Relaxed structures from a DFT study of N on Se's site at the Se core of the 30° Shockley partial in ZnSe (F-43m)

They can include metastable forms and reference structures, such as a clean host or a free molecule. Learned potentials proposed many of the starting structures, and made any amorphous part.

The defect in the dipole's cell (NSe287Zn288, charge +1), relaxed in r2SCAN:
576
Lattice="21.4935 -19.6491 0.9503 20.2659 19.6491 -1.1305 0 0 16.0278" pbc="T T T"
Se 11.009 9.385 -0.505
Zn 27.236 10.264 -0.548
Se 27.222 12.694 -0.527
Zn 24.959 6.975 -0.416
Se 17.991 9.39 -0.37
Se 24.938 9.413 -0.444
Zn 13.332 10.193 -0.418
Zn 20.306 10.214 -0.379
Se 13.354 12.667 -0.426
Se 20.314 12.666 -0.366
Zn 15.686 13.471 -0.363
Zn 22.631 13.499 -0.412
Se 22.673 15.947 -0.351
Zn 15.752 3.662 -0.256
Zn 22.725 3.683 -0.255
Se 15.697 6.121 -0.349
Se 22.668 6.129 -0.344
Zn 18.011 6.934 -0.328
Zn 18.079 16.765 -0.284
Se 20.437 2.851 -0.221
Se 18.289 -0.413 -0.051
Se 25.242 -0.431 -0.059
Zn 20.584 0.403 -0.069
Zn 27.487 0.462 -0.09
Zn 13.584 0.402 -0.032
Se 16.126 -3.672 0.129
Se 23.111 -3.691 0.105
Zn 18.427 -2.862 0.085
Zn 25.421 -2.89 0.134
Se 11.289 -0.408 0.079
Se 30.199 -3.628 0.24
Zn 11.467 -2.844 0.209
Se 27.862 -6.957 0.272
Zn 30.181 -6.132 0.343
Zn 9.242 -6.076 0.463
Se 9.185 -3.643 0.477
Zn 32.551 -2.911 0.574
Se 37.233 -3.713 0.654
Zn 4.733 -2.869 0.699
Se 32.768 -0.414 0.846
Se 39.708 -0.423 0.796
Zn 37.429 0.423 0.847
Se 4.963 -0.43 0.863
Zn 2.668 0.407 0.939
Se 37.6 2.872 1.05
Zn 33.087 3.8 1.19
Se 33.069 6.217 1.247
Zn 5.193 3.609 1.261
Zn 30.74 0.67 1.4
Se 30.758 3.036 1.445
Zn 28.414 7.034 1.444
Se 28.405 9.459 1.442
Zn 7.525 6.895 1.464
Zn 26.086 13.534 1.492
Se 9.869 2.717 1.573
Se 12.178 6.074 1.583
Se 26.135 6.157 1.582
Zn 14.496 6.904 1.642
Se 14.498 9.375 1.592
Se 21.47 9.398 1.622
Zn 16.819 10.193 1.63
Zn 23.776 10.237 1.565
Se 16.839 12.657 1.639
Se 23.778 12.68 1.583
Zn 19.163 13.481 1.643
Zn 12.178 3.589 1.671
Zn 26.162 3.723 1.663
Se 19.189 6.123 1.681
Zn 21.494 6.949 1.657
Se 19.217 15.938 1.708
Zn 21.548 16.773 1.668
Se 16.949 2.855 1.763
Se 23.9 2.852 1.755
Zn 19.252 3.67 1.769
Se 21.771 -0.425 1.945
Se 28.707 -0.41 1.939
Zn 17.093 0.406 1.932
Zn 24.054 0.407 1.925
Se 14.796 -0.412 1.966
Zn 9.792 0.207 2.003
Se 24.311 -16.787 2.12
Zn 19.666 -15.947 2.133
Se 19.612 -3.682 2.094
Zn 14.938 -2.857 2.122
Zn 21.918 -2.878 2.093
Se 19.711 -13.494 2.208
Zn 22.04 -12.683 2.208
Se 22.045 -10.224 2.223
Zn 17.413 -9.384 2.238
Se 24.354 -6.961 2.209
Se 17.372 -6.938 2.209
Zn 19.683 -6.133 2.179
Se 12.644 -3.67 2.223
Se 26.634 -3.685 2.16
Zn 28.956 -2.899 2.2
Se 26.69 -13.557 2.277
Zn 15.124 -12.628 2.277
Se 15.097 -10.193 2.3
Zn 24.372 -9.429 2.255
Zn 26.672 -6.162 2.26
Zn 12.718 -6.106 2.297
Se 29.023 -10.269 2.358
Zn 10.446 -9.361 2.433
Zn 31.338 -9.439 2.432
Se 31.35 -6.952 2.366
Se 10.415 -6.928 2.438
Zn 33.686 -6.174 2.522
Zn 8.093 -2.579 2.493
N 8.104 -0.638 2.452
Se 33.732 -3.693 2.579
Se 5.852 -3.685 2.688
Zn 36.088 -2.896 2.66
Se 36.24 -0.428 2.833
Zn 40.902 0.417 2.798
Se 1.432 -0.419 2.906
Zn 6.414 0.227 2.858
Zn 33.995 0.468 2.869
Zn 36.488 3.725 3.064
Se 34.16 2.895 3.171
Se 6.372 2.744 3.255
Zn 31.91 7.031 3.263
Se 29.593 6.235 3.432
Zn 8.688 3.582 3.51
Zn 29.556 3.826 3.464
Se 8.693 6.067 3.489
Se 11.01 9.384 3.5
Zn 27.235 10.258 3.457
Se 27.218 12.687 3.482
Zn 11.01 6.902 3.568
Zn 24.958 6.972 3.589
Se 17.988 9.387 3.636
Se 24.936 9.411 3.561
Zn 13.333 10.192 3.586
Zn 20.303 10.211 3.627
Se 13.353 12.666 3.579
Se 20.311 12.664 3.641
Zn 15.685 13.47 3.641
Zn 22.628 13.498 3.595
Se 13.429 2.842 3.702
Se 27.336 2.885 3.67
Zn 15.744 3.655 3.746
Zn 22.725 3.682 3.749
Se 15.692 6.115 3.656
Se 22.667 6.128 3.661
Zn 18.006 6.93 3.676
Se 22.666 15.946 3.663
Zn 18.076 16.765 3.717
Se 20.438 2.85 3.782
Se 18.295 -0.416 3.937
Se 25.24 -0.432 3.947
Zn 13.556 0.392 3.931
Zn 20.588 0.402 3.93
Zn 27.485 0.46 3.916
Se 11.256 -0.435 4.002
Se 20.805 -16.778 4.127
Zn 23.15 -15.969 4.123
Se 16.128 -3.677 4.122
Se 23.11 -3.692 4.111
Zn 18.428 -2.865 4.085
Zn 25.42 -2.891 4.141
Se 23.191 -13.507 4.207
Zn 18.571 -12.662 4.217
Se 18.565 -10.212 4.238
Zn 20.884 -9.405 4.223
Se 20.855 -6.949 4.188
Zn 23.172 -6.153 4.202
Zn 16.2 -6.122 4.21
Se 30.199 -3.628 4.247
Zn 11.474 -2.86 4.24
Se 16.248 -13.48 4.269
Zn 25.529 -12.715 4.264
Se 25.537 -10.244 4.266
Zn 13.935 -9.375 4.309
Zn 27.862 -9.441 4.346
Se 27.862 -6.957 4.28
Se 13.895 -6.938 4.286
Zn 30.181 -6.132 4.349
Se 11.622 -10.192 4.411
Zn 9.242 -6.102 4.443
Se 9.183 -3.666 4.439
Zn 32.551 -2.91 4.58
Se 37.231 -3.713 4.658
Zn 4.722 -2.861 4.708
Se 4.925 -0.414 4.79
Se 39.705 -0.422 4.782
Zn 37.426 0.423 4.845
Se 32.768 -0.413 4.851
Zn 2.63 0.41 4.902
Se 37.598 2.872 5.055
Zn 5.179 3.622 5.222
Zn 33.086 3.799 5.195
Se 33.067 6.216 5.25
Zn 30.738 0.669 5.404
Zn 28.413 7.024 5.449
Se 28.405 9.447 5.446
Se 30.757 3.034 5.45
Zn 7.524 6.893 5.473
Zn 26.063 13.48 5.507
Se 9.919 2.793 5.585
Se 12.195 6.106 5.594
Se 26.133 6.152 5.587
Se 14.502 9.387 5.598
Se 21.461 9.389 5.628
Zn 16.823 10.199 5.636
Zn 23.767 10.216 5.573
Se 16.837 12.661 5.645
Se 23.756 12.656 5.593
Zn 19.16 13.483 5.648
Zn 12.233 3.637 5.687
Zn 26.161 3.718 5.669
Se 19.188 6.121 5.685
Zn 14.514 6.921 5.65
Zn 21.492 6.942 5.663
Se 19.204 15.94 5.713
Zn 21.53 16.782 5.674
Se 23.898 2.85 5.76
Se 16.953 2.856 5.763
Zn 19.256 3.67 5.772
Se 14.817 -0.412 5.926
Se 21.769 -0.426 5.948
Se 28.705 -0.411 5.945
Zn 17.11 0.407 5.918
Zn 24.053 0.406 5.931
Zn 10.18 0.365 6.043
Se 24.302 -16.787 6.124
Zn 19.664 -15.946 6.135
Se 19.61 -3.681 6.098
Zn 14.956 -2.856 6.119
Zn 21.917 -2.878 6.098
Se 19.71 -13.493 6.213
Zn 22.039 -12.682 6.208
Se 22.044 -10.223 6.228
Zn 17.41 -9.384 6.244
Se 24.352 -6.961 6.216
Se 17.37 -6.938 6.215
Zn 19.681 -6.132 6.185
Se 12.671 -3.693 6.217
Se 26.633 -3.684 6.167
Zn 28.955 -2.899 6.207
Se 26.686 -13.549 6.268
Zn 15.123 -12.629 6.282
Se 15.094 -10.193 6.306
Zn 24.37 -9.429 6.262
Zn 26.671 -6.162 6.267
Zn 12.726 -6.131 6.296
Se 29.023 -10.271 6.365
Zn 10.453 -9.395 6.425
Zn 31.338 -9.441 6.438
Se 10.428 -6.968 6.411
Se 31.35 -6.953 6.372
Zn 33.685 -6.175 6.528
Zn 8.103 -2.956 6.527
Se 33.73 -3.693 6.585
Se 5.792 -3.742 6.706
Zn 36.085 -2.895 6.664
Se 36.237 -0.426 6.834
Zn 40.877 0.42 6.792
Se 8.115 -0.577 6.892
Se 1.403 -0.41 6.889
Zn 5.922 0.4 6.894
Zn 33.993 0.47 6.875
Zn 36.485 3.727 7.069
Se 34.157 2.897 7.179
Se 6.312 2.829 7.266
Zn 31.912 7.024 7.271
Se 29.593 6.23 7.439
Zn 8.691 3.56 7.536
Zn 29.556 3.822 7.471
Se 8.687 6.057 7.498
Se 11.007 9.386 7.508
Zn 27.232 10.235 7.466
Se 27.227 12.661 7.489
Zn 11.003 6.904 7.578
Zn 24.957 6.963 7.596
Se 17.989 9.392 7.643
Se 24.932 9.399 7.569
Zn 13.331 10.193 7.593
Zn 20.303 10.21 7.635
Se 13.351 12.667 7.586
Se 20.302 12.662 7.649
Zn 15.682 13.471 7.648
Zn 22.616 13.491 7.605
Se 13.47 2.854 7.713
Se 27.335 2.883 7.678
Se 15.705 6.128 7.665
Se 22.665 6.124 7.668
Zn 18.018 6.937 7.684
Se 22.638 15.938 7.669
Zn 18.066 16.768 7.724
Se 20.438 2.85 7.788
Zn 15.775 3.673 7.754
Zn 22.726 3.679 7.756
Se 18.295 -0.412 7.94
Zn 20.589 0.402 7.935
Zn 27.483 0.458 7.924
Se 11.472 -0.442 8.03
Se 25.237 -0.432 7.954
Zn 13.725 0.408 7.953
Se 20.795 -16.776 8.132
Zn 23.138 -15.961 8.126
Se 16.132 -3.674 8.129
Se 23.107 -3.691 8.118
Zn 18.432 -2.861 8.092
Zn 25.418 -2.891 8.148
Se 23.188 -13.501 8.21
Zn 18.569 -12.66 8.222
Se 18.561 -10.209 8.246
Zn 20.882 -9.404 8.229
Se 20.852 -6.947 8.196
Zn 23.169 -6.152 8.209
Zn 16.2 -6.12 8.217
Zn 11.526 -2.884 8.235
Se 16.246 -13.478 8.276
Zn 25.528 -12.721 8.267
Se 25.537 -10.247 8.271
Zn 13.934 -9.379 8.319
Se 27.862 -6.957 8.286
Se 13.896 -6.941 8.296
Se 30.199 -3.628 8.254
Se 11.622 -10.2 8.419
Zn 27.862 -9.441 8.353
Zn 30.181 -6.131 8.356
Zn 9.291 -6.236 8.459
Se 9.288 -3.829 8.464
Zn 32.552 -2.909 8.587
Se 37.223 -3.712 8.665
Zn 4.686 -2.864 8.725
Se 39.692 -0.419 8.786
Zn 37.415 0.424 8.85
Se 4.745 -0.417 8.873
Se 32.772 -0.412 8.86
Zn 2.493 0.426 8.942
Se 37.591 2.873 9.061
Zn 33.086 3.802 9.205
Zn 5.144 3.643 9.263
Se 33.065 6.22 9.265
Zn 30.741 0.668 9.414
Se 30.757 3.034 9.46
Zn 7.522 6.893 9.481
Zn 28.412 7.016 9.458
Se 28.408 9.438 9.456
Zn 26.069 13.481 9.505
Se 9.949 2.803 9.59
Se 12.201 6.117 9.598
Se 26.132 6.148 9.596
Se 14.503 9.393 9.606
Se 21.464 9.391 9.636
Zn 16.824 10.201 9.644
Zn 23.77 10.218 9.579
Se 23.76 12.658 9.595
Zn 12.259 3.652 9.688
Zn 26.16 3.715 9.677
Se 19.194 6.126 9.694
Zn 14.52 6.929 9.657
Zn 21.497 6.945 9.671
Se 16.833 12.661 9.653
Zn 19.154 13.481 9.657
Se 19.19 15.937 9.721
Zn 21.512 16.774 9.685
Se 23.897 2.848 9.769
Se 16.968 2.862 9.775
Zn 19.267 3.676 9.782
Zn 17.154 0.415 9.947
Zn 24.05 0.404 9.94
Se 14.873 -0.41 9.979
Se 21.764 -0.424 9.959
Se 28.707 -0.41 9.953
Zn 10.296 0.383 10.006
Se 24.268 -16.775 10.139
Zn 19.655 -15.942 10.14
Se 19.607 -3.678 10.109
Zn 14.978 -2.857 10.136
Zn 21.915 -2.877 10.107
Se 8.096 -0.6 10.098
Se 19.708 -13.489 10.219
Zn 22.036 -12.679 10.215
Se 22.043 -10.22 10.234
Se 24.352 -6.96 10.222
Se 17.366 -6.934 10.225
Zn 19.679 -6.131 10.194
Se 12.695 -3.694 10.238
Se 26.633 -3.684 10.174
Zn 28.955 -2.899 10.214
Se 26.676 -13.535 10.287
Zn 15.122 -12.627 10.292
Se 15.092 -10.191 10.318
Zn 17.408 -9.381 10.253
Zn 24.37 -9.428 10.266
Zn 26.672 -6.161 10.274
Zn 12.737 -6.133 10.312
Se 29.023 -10.27 10.372
Zn 31.337 -9.438 10.446
Se 31.35 -6.95 10.38
Zn 10.463 -9.426 10.45
Se 10.453 -7.005 10.456
Zn 33.686 -6.173 10.536
Zn 8.126 -2.985 10.463
Se 33.731 -3.692 10.594
Se 5.803 -3.737 10.697
Zn 36.087 -2.893 10.675
Se 36.245 -0.425 10.849
Zn 40.828 0.426 10.816
Se 1.336 -0.417 10.93
Zn 6.009 0.374 10.906
Zn 33.999 0.469 10.886
Zn 36.486 3.727 11.079
Se 34.158 2.897 11.187
Se 6.337 2.811 11.266
Zn 31.912 7.029 11.291
Zn 8.711 3.561 11.548
Zn 29.557 3.824 11.481
Se 8.69 6.058 11.501
Se 29.593 6.232 11.451
Se 11.008 9.389 11.514
Zn 27.235 10.242 11.47
Se 27.23 12.669 11.489
Zn 11.005 6.908 11.585
Zn 24.959 6.966 11.604
Se 24.936 9.403 11.575
Zn 13.332 10.196 11.602
Zn 20.305 10.211 11.642
Se 13.352 12.669 11.595
Zn 22.619 13.493 11.608
Se 13.47 2.858 11.72
Se 27.336 2.884 11.687
Se 15.706 6.13 11.671
Se 22.667 6.126 11.677
Zn 18.019 6.938 11.692
Se 17.991 9.393 11.65
Se 20.304 12.663 11.654
Zn 15.684 13.472 11.658
Se 22.644 15.938 11.667
Zn 18.071 16.768 11.74
Se 20.44 2.851 11.8
Zn 15.775 3.673 11.761
Zn 22.728 3.681 11.766
Zn 27.484 0.459 11.931
Se 11.426 -0.426 12.041
Se 18.3 -0.41 11.976
Se 25.238 -0.431 11.962
Zn 13.691 0.41 11.962
Zn 20.593 0.404 11.955
Se 20.778 -16.772 12.141
Zn 23.118 -15.949 12.142
Se 23.108 -3.691 12.125
Zn 18.434 -2.86 12.107
Se 23.181 -13.492 12.221
Zn 18.571 -12.661 12.232
Zn 20.884 -9.404 12.237
Se 20.853 -6.948 12.202
Zn 23.171 -6.153 12.216
Zn 16.201 -6.118 12.233
Se 16.135 -3.671 12.154
Zn 11.514 -2.87 12.23
Zn 25.419 -2.89 12.155
Se 16.248 -13.478 12.285
Zn 25.521 -12.708 12.284
Se 18.563 -10.21 12.253
Se 25.536 -10.238 12.281
Zn 13.933 -9.373 12.333
Se 27.862 -6.956 12.293
Se 13.895 -6.935 12.32
Se 30.2 -3.627 12.262
Zn 27.863 -9.439 12.36
Zn 30.182 -6.131 12.364
Se 11.623 -10.195 12.455
Zn 9.284 -6.189 12.46
Se 9.265 -3.777 12.451
Zn 32.553 -2.91 12.596
Se 37.227 -3.711 12.676
Zn 4.694 -2.858 12.721
Se 39.7 -0.42 12.828
Se 4.757 -0.416 12.851
Se 32.772 -0.412 12.868
Zn 2.508 0.425 12.931
Zn 37.422 0.423 12.874
Se 37.593 2.873 13.072
Zn 33.088 3.801 13.214
Zn 5.152 3.634 13.256
Se 33.069 6.218 13.276
Zn 30.742 0.669 13.421
Se 30.759 3.035 13.468
Zn 7.523 6.892 13.484
Zn 28.414 7.031 13.467
Se 28.406 9.455 13.466
Zn 26.069 13.49 13.504
Se 9.945 2.811 13.602
Se 12.201 6.121 13.604
Se 26.135 6.156 13.605
Se 14.506 9.394 13.613
Se 21.464 9.391 13.643
Zn 23.77 10.22 13.585
Se 23.762 12.66 13.599
Zn 12.247 3.654 13.692
Zn 26.162 3.721 13.685
Se 19.19 6.123 13.703
Zn 14.519 6.93 13.663
Zn 21.494 6.944 13.679
Zn 16.827 10.203 13.652
Se 16.841 12.664 13.66
Zn 19.165 13.486 13.665
Se 19.212 15.942 13.73
Zn 21.541 16.782 13.692
Se 16.955 2.859 13.787
Se 23.9 2.852 13.778
Zn 19.257 3.671 13.792
Se 8.034 -0.565 13.878
Zn 24.054 0.407 13.949
Se 14.813 -0.402 14.01
Se 21.771 -0.424 13.972
Se 28.707 -0.41 13.96
Zn 10.206 0.37 14.033
Zn 17.108 0.41 13.964
Se 24.273 -16.775 14.136
Se 19.612 -3.68 14.12
Zn 21.918 -2.877 14.116
Zn 14.955 -2.848 14.149
Zn 19.657 -15.943 14.158
Se 19.709 -13.491 14.23
Zn 22.038 -12.68 14.231
Se 22.045 -10.221 14.244
Se 24.353 -6.961 14.23
Se 17.371 -6.936 14.235
Zn 19.682 -6.132 14.203
Se 26.634 -3.684 14.181
Zn 28.955 -2.898 14.221
Se 26.678 -13.54 14.289
Zn 15.124 -12.627 14.301
Se 15.096 -10.191 14.327
Zn 17.412 -9.383 14.261
Zn 24.371 -9.429 14.28
Zn 26.672 -6.161 14.281
Zn 12.72 -6.112 14.325
Se 12.665 -3.672 14.253
Se 29.023 -10.271 14.378
Se 31.35 -6.952 14.388
Zn 10.45 -9.37 14.469
Zn 31.337 -9.44 14.455
Se 10.42 -6.94 14.487
Zn 33.685 -6.174 14.545
Zn 8.104 -2.872 14.461
Se 33.731 -3.693 14.602
Se 5.807 -3.735 14.689
Zn 36.087 -2.896 14.684
Zn 40.894 0.418 14.841
Se 36.24 -0.428 14.861
Zn 6.085 0.375 14.877
Zn 33.996 0.468 14.894
Se 1.422 -0.412 14.969
Zn 36.488 3.725 15.088
Se 34.16 2.895 15.195
Se 6.334 2.821 15.265
Zn 31.91 7.039 15.293
Zn 29.557 3.828 15.487
Se 8.688 6.063 15.508
Se 29.594 6.237 15.457
Zn 8.697 3.568 15.554
Zn 11.004 6.902 15.594
Se 13.441 2.85 15.73
Se 27.338 2.887 15.693
Se 20.799 -16.776 16.15
Zn 23.144 -15.963 16.154
Se 23.19 -13.503 16.232
Zn 18.572 -12.662 16.241
Zn 20.885 -9.405 16.246
Se 20.856 -6.949 16.21
Zn 23.172 -6.152 16.223
Zn 16.198 -6.118 16.237
Se 16.249 -13.48 16.292
Zn 25.532 -12.725 16.297
Se 18.566 -10.212 16.26
Se 25.538 -10.249 16.29
Zn 13.933 -9.368 16.337
Se 13.892 -6.93 16.321
Zn 27.862 -9.441 16.367
Se 11.62 -10.183 16.453
